Simulation summary

* InAl2As3 (indium aluminum arsenide) [Cc, #9], (010) surface plane, 12.3 Å film: PET-OMat-S (machine-learned potential) surface energy γ 0.58 J m-2
* MgO2 [Pa-3], Co substituting for Mg, 1 in 16: r2SCAN+rVV10 total magnetization of the cell 3 μ_B, maximum local spin moment 2.606 μ_B